Computed values

| crystal | case | theory | remark | result |
|---|---|---|---|---|
| C2H4 adsorbed on bare InP(110) | coverage 0.68 per nm², intact | RPBE-D3//r2SCAN+rVV10 | the same calculation in r2SCAN+rVV10 missed its lab check | binding energy to the surface (negative if bound) -0.44 eV |
| SiMe3Cl adsorbed on bare α-quartz SiO2(0001), closed by siloxane bridges | coverage 0.70 per nm², intact | CCSD(T)-corrected RPA+rSE//r2SCAN+rVV10 | not checked against measurements | binding energy to the surface (negative if bound) -0.29 eV |
| TiI4 adsorbed on Ru(0001), with a full layer of H in fcc hollows | coverage 0.99 per nm², intact | rev-vdW-DF2 | not checked against measurements | binding energy to the surface (negative if bound) -0.60 eV |
| TiCl4 adsorbate on bixbyite Y2O3(111) bearing 3.1 bridging F per nm² from fluorination | coverage 0.52 per nm², intact | RPA+rSE@PBEsol//r2SCAN+rVV10 | not checked against measurements; partly dissociated, with a bond stretched by over 18%; a bond of the surface opens | binding energy to the surface (negative if bound) -2.88 eV |
| NMe3 adsorbed on Si(100)-(2×1), with one Cl on each dimer atom | coverage 0.85 per nm², intact | r2SCAN+rVV10 | not checked against measurements | binding energy to the surface (negative if bound) -0.28 eV |
| adsorbed HF on rutile TiO2(110) after chlorination to 2.6 terminal plus 2.6 bridging Cl per nm² | coverage 0.87 per nm², intact | RPBE-D3//r2SCAN+rVV10 | not checked against measurements; depends on the slab's thickness | binding energy to the surface (negative if bound) -0.57 eV |
| SiH2(NHtBu)2 adsorbed on bare monoclinic ZrO2(-111) | coverage 0.75 per nm², intact | rev-vdW-DF2//r2SCAN+rVV10 | not checked against measurements | binding energy to the surface (negative if bound) -1.94 eV |
| AlMe2(OiPr) adsorbed on bare AlN(10-10) | coverage 0.59 per nm², intact | RPBE-D3//r2SCAN+rVV10 | not checked against measurements; counts from the monomer, though the vapour can be largely dimers; at best metastable, as a reacted form is lower in r2SCAN+rVV10 | binding energy to the surface (negative if bound) -3.69 eV |
| dicobalt hexacarbonyl tert-butylacetylene adsorbed on bare Cu(111) | coverage 0.67 per nm², intact | r2SCAN+rVV10 | this method missed its lab check; partly dissociated, with a bond stretched by over 18% | binding energy to the surface (negative if bound) -2.26 eV |
| AlMe2(OiPr) adsorbed on bare α-Al2O3(0001) | coverage 0.73 per nm², intact | HSE06-D3//r2SCAN+rVV10 | not checked against measurements; counts from the monomer, though the vapour can be largely dimers; at best metastable, as a reacted form is lower in r2SCAN+rVV10 | binding energy to the surface (negative if bound) -5.21 eV |
| MoCl5 on H-precovered Mo(110) (5.3 H/nm²) | 1.12 nm² cell | r2SCAN+rVV10//rev-vdW-DF2 | the same calculation in rev-vdW-DF2 missed its lab check on clean surfaces; it may split as it lands | ΔE_ads (negative for stable adsorption) -6.93 eV |
| HBr on OH-terminated 4H-SiC(0001), all top-layer Si dangling bonds capped by OH | coverage 1.02 per nm², intact | rev-vdW-DF2//r2SCAN+rVV10 | not checked against measurements; an idealized termination | binding energy to the surface (negative if bound) -0.27 eV |
| CH3Br adsorbed on Si-terminated hexagonal MoSi2(10-11) | - | RPBE//rev-vdW-DF2 | the same calculation in rev-vdW-DF2 missed its lab check | ΔE_ads (negative for stable adsorption) 0.09 eV; ΔE_form with CH4, HBr and H2 gases as the energy reference 0.93 eV |
| adsorbed HF on Si–Ti-terminated C54-TiSi2(131) (lattice constants ordered a < b < c) | - | r2SCAN+rVV10//rev-vdW-DF2 | the same calculation in rev-vdW-DF2 missed its lab check | ΔE_ads (negative for stable adsorption) -0.90 eV |
| cyclo[C(CH2CH3)(SiCl3)CHCHCHCH] adsorbed on Ru/Si-terminated CsCl-type RuSi(110) | - | r2SCAN+rVV10//rev-vdW-DF2 | the same calculation in rev-vdW-DF2 missed its lab check | ΔE_ads (negative for stable adsorption) -1.08 eV; ΔE_f [CH4(g)/SiH4(g)/HCl(g)/H2(g) reference] 4.39 eV |
| NiCp(NO) adsorbed on Al/Ni-terminated NiAl(110) | - | rev-vdW-DF2 | this method missed its lab check | ΔE_ads (negative for stable adsorption) -2.10 eV; formation energy with Ni(s), CH4(g), NH3(g), H2O(g) and H2(g) as reference species 7.09 eV |